First-principles data

| Compound | Space group | Method | Result |
|---|---|---|---|
| inverse Heusler Fe2CoAl | - | optB86b-vdW | density of states within about 0.2 eV of the Fermi level 0.789 states/eV per atom; mean Fermi velocity 2.173 10⁵ m/s; spin polarisation near the Fermi level -23.88 %; largest spin moment on one atom 2.447 μB |
| BaY2S3 | P-3m1 | PBEsol | elastic constant C33 126.2 GPa; elastic constant C44 66.93 GPa; Poisson's ratio (Hill average) 0.264; longitudinal speed of sound in a polycrystal 5.336 km/s; transverse speed of sound in a polycrystal 3.024 km/s; elastic Debye temperature 350.8 K |